Computed values

According to r2SCAN shifted to the HSE06 gap, Al₂RaAs₂O₇ (space group R32) has an optical absorption edge at 1 μm⁻¹ (direct transitions only) of 5.78 eV, a calculated E_onset − Eg of 0.04 eV, an optical absorption edge at 10 μm⁻¹ (direct transitions only) of 5.80 eV, a direct-transition absorption coefficient α(589 nm) of 0.00 per μm and an ideal solar cell efficiency for a 0.5 μm thick absorber with direct absorption only of 0.0 %.

At the r2SCAN+U shifted to the HSE06 gap level, Co2P2O7 (space group P21/c) shows an optical absorption edge at 1 μm⁻¹ (direct transitions only) of 4.97 eV, a calculated E_onset − Eg of 0.07 eV, an optical absorption edge at 10 μm⁻¹ (direct transitions only) of 6.10 eV, a direct-transition absorption coefficient α(589 nm) of 0.00 per μm and an ideal solar cell efficiency for a 0.5 μm thick absorber with direct absorption only of 0.0 %.

At the r2SCAN+U shifted to the HSE06 gap level, RbCeSn₂Cl₈ (rubidium cerium tin chloride) (space group C2/m) shows an optical absorption edge at 1 μm⁻¹ (direct transitions only) of 5.28 eV, a calculated E_onset − Eg of 0.98 eV, an optical absorption edge at 10 μm⁻¹ (direct transitions only) of 6.17 eV, a direct-transition absorption coefficient α(589 nm) of 0.00 per μm and an ideal solar cell efficiency for a 0.5 μm thick absorber with direct absorption only of 0.0 %.

At the r2SCAN shifted to the HSE06 gap level, NaGeTaO₅ (space group C2/c) shows an optical absorption edge at 1 μm⁻¹ (direct transitions only) of 5.49 eV, a calculated E_onset − Eg of 0.33 eV, an optical absorption edge at 10 μm⁻¹ (direct transitions only) of 5.90 eV, a direct-transition absorption coefficient α(589 nm) of 0.00 per μm and an ideal solar cell efficiency for a 0.5 μm thick absorber with direct absorption only of 0.0 %.

According to r2SCAN+U shifted to the HSE06 gap, BaFe₂P₄O₁₄ (space group C2/c) has an optical absorption edge at 1 μm⁻¹ (direct transitions only) of 4.07 eV, a calculated E_onset − Eg of 0.26 eV, an optical absorption edge at 10 μm⁻¹ (direct transitions only) of 4.20 eV, a direct-transition absorption coefficient α(589 nm) of 0.00 per μm and an ideal solar cell efficiency for a 0.5 μm thick absorber with direct absorption only of 0.0 %.

At the r2SCAN shifted to the HSE06 gap + spin-orbit coupling level, Tl₃BiCl₆ (thallium bismuth chloride) (space group P4₂/m) shows an optical absorption edge at 1 μm⁻¹ (direct transitions only) of 2.94 eV, a calculated E_onset − Eg of 0.10 eV, an optical absorption edge at 10 μm⁻¹ (direct transitions only) of 3.30 eV, a direct-transition absorption coefficient α(589 nm) of 0.00 per μm and an ideal solar cell efficiency for a 0.5 μm thick absorber with direct absorption only of 5.0 %.

At the r2SCAN+rVV10 shifted to the HSE06 gap level, C₁₁H₉N₃O (space group P1̄) shows an optical absorption edge at 1 μm⁻¹ (direct transitions only) of 3.54 eV, a calculated E_onset − Eg of 0.04 eV, an optical absorption edge at 10 μm⁻¹ (direct transitions only) of 3.66 eV, a direct-transition absorption coefficient α(589 nm) of 0.00 per μm and an ideal solar cell efficiency for a 0.5 μm thick absorber with direct absorption only of 1.1 %.

At the r2SCAN+U shifted to the HSE06 gap level, KNiVO₄·H₂O (space group Pmn2₁) shows an optical absorption edge at 1 μm⁻¹ (direct transitions only) of 4.69 eV, a calculated E_onset − Eg of 0.06 eV, an optical absorption edge at 10 μm⁻¹ (direct transitions only) of 4.71 eV, a direct-transition absorption coefficient α(589 nm) of 0.00 per μm and an ideal solar cell efficiency for a 0.5 μm thick absorber with direct absorption only of 0.0 %.